otherwise chlorine-covered, 2×1-reconstructed (001) surface of silicon, reaction SiF4(g) → SiF3* + F* (dissociative adsorption) at the two atoms of one dimer (bare Si and bare Si), 2.36 nm² cell; transition-state theory on HSE06-D3(BJ)//r²SCAN+rVV10 (remark: r2SCAN+rVV10 missed its lab check on barriers); log10 of the reaction rate per free site (s⁻¹) from the gas phase at 1 Torr and 400 °C: 0.4; log10 of the reaction rate per free site (s⁻¹) from the gas phase at 1 Torr and 600 °C: 0.8; log10 of the reaction rate per free site (s⁻¹) from the gas phase at 1 Torr and 800 °C: 1.1; log10 of the reaction rate per free site (s⁻¹) from the gas phase at 1 Torr and 1000 °C: 1.3; decadic logarithm of the unimolecular rate constant (s⁻¹) for reaction of the adsorbed complex at 400 °C: 7.8; decadic logarithm of the unimolecular rate constant (s⁻¹) for reaction of the adsorbed complex at 600 °C: 8.6
amorphous SiO₂ terminated by -OSi(CH₃)₃ at 2.1 nm⁻² and -OH at 2.1 nm⁻², etch step (*O)3Si(OH) + HF(g) → (*O)2SiF(OH) + *OH (HF breaking the Si-O back bond), at the Si that starts bonded to O at 1.60, O at 1.61, O at 1.62 and O at 1.65 Å, whose 1.60 Å bond breaks, 1.45 nm² cell; transition-state theory on rev-vdW-DF2//r²SCAN+rVV10 (remark: r2SCAN+rVV10 missed its lab check on barriers; one patch of a glass that a learned potential made; one site of one small amorphous model); log10 of the reaction rate per free site in s⁻¹ from the gas phase at 1 Torr and 25 °C: -13.9; log10 of the reaction rate per free site in s⁻¹ from the gas phase at 1 Torr and 250 °C: -7.1; log10 of the reaction rate per free site in s⁻¹ from the gas phase at 1 Torr and 600 °C: -3.4; decadic logarithm of the barrier-crossing rate constant in s⁻¹ from the adsorbed state at 25 °C: -10.2; decadic logarithm of the barrier-crossing rate constant in s⁻¹ from the adsorbed state at 250 °C: -0.6; decadic logarithm of the barrier-crossing rate constant in s⁻¹ from the adsorbed state at 600 °C: 4.5
2×1 reconstruction of the clean Ge(001) surface, reaction Si2H6(g) → SiH3* + SiH3* (dissociative adsorption; the two halves go to the two atoms of one dimer) at whichever two nearby dimer atoms give the lowest path (bare Ge and bare Ge), 2.56 nm² cell; transition-state theory on HSE06-D3(BJ)//r²SCAN+rVV10 (remark: r2SCAN+rVV10 missed its lab check on barriers; a lower path may exist); log10 of the reaction rate per free site in s⁻¹ from the gas at 1 Torr and 300 °C: -0.9; log10 of the reaction rate per free site in s⁻¹ from the gas at 1 Torr and 400 °C: -0.4; log10 of the reaction rate per free site in s⁻¹ from the gas at 1 Torr and 500 °C: -0.1; log k (base 10, s⁻¹) referenced to the adsorbed state, T = 300 °C: 3.8; log k (base 10, s⁻¹) referenced to the adsorbed state, T = 400 °C: 5.1; log k (base 10, s⁻¹) referenced to the adsorbed state, T = 500 °C: 6.1
otherwise hydrogen-terminated Ge(001) 2x1 surface, reaction Si2H6(g) → SiH3* + SiH3* (dissociative adsorption; SiH3 goes to the Ge atom and SiH3 to the Si atom) at the two atoms of one dimer (bare Ge and bare Si), 2.56 nm² cell; transition-state theory on RPBE//r²SCAN+rVV10 (remark: r2SCAN+rVV10 missed its lab check on barriers); log10 of the reaction rate per free site in s⁻¹ from the gas at 1 Torr and 300 °C: -5.5; log10 of the reaction rate per free site in s⁻¹ from the gas at 1 Torr and 400 °C: -4.4; log10 of the reaction rate per free site in s⁻¹ from the gas at 1 Torr and 500 °C: -3.6